First-principles data

formula, case, theory, remark, result
the aqueous cleavage of the Si-O bond of Si(OH)3-OSi(OH)3 (a cluster model of SiO2) by acid hydrolysis with H3O⁺, "6 further explicit waters, etchant at 1 mol/L, associative path", r2SCAN-D4/SMD//B3LYP-D4, "this method missed its lab check; the change with temperature is unreliable; a lower path may exist; probably too high, as the hydronium must stay beside the bond", decadic logarithm of the Eyring–Polanyi rate per bond in s⁻¹ at 80 °C with etchant at 1 mol dm⁻³ 0.9; decadic logarithm of the Eyring–Polanyi rate per bond in s⁻¹ at 160 °C with etchant at 1 mol dm⁻³ 1.2
wet-chemical oxidation of the Ge-Ge bond in a GeH₂(GeH₃)-GeH₃ cluster representing germanium by aqueous PAA (peracetic acid), "concerted oxidation with 3 additional explicit waters, etchant concentration 1 mol L⁻¹", LC-ωPBE-D3(BJ)/SMD//B3LYP-D4, this method missed its lab check; ωB97M-V's barriers for Ge and SiGe are far above those from measured etch rates, decadic logarithm of the Eyring–Polanyi rate per bond in s⁻¹ at 25 °C with etchant at 1 mol dm⁻³ -17.4